Q: What does r2SCAN+U give for Ge1 Mo1 O6 Ti1 [Pna2<sub>1</sub>]?
A: The formation energy is -2.39 eV/atom.